Simulation summary

## CuAlSSe(010) surface (Cc), 11.5 Å slab
PET-OMat-S (machine-learned potential) results
specific surface energy: 0.42 J m-2

## InMnF3(100) surface (Ama2), 8.1 Å slab
DFT (PBEsol) results
remark: not the ground state
specific surface energy: 0.21 J m-2

## Cd3HgZnS5(11-20) surface (R3m), 8.1 Å slab
PBEsol+D3 results
remark: doubtful: it includes the strain energy of another functional's geometry
specific surface energy: 0.61 J m-2

## InSnI3(110) surface (C2/m), 8.6 Å slab
r²SCAN+rVV10 results
remark: doubtful: it includes the strain energy of another functional's geometry
specific surface energy: 0.18 J m-2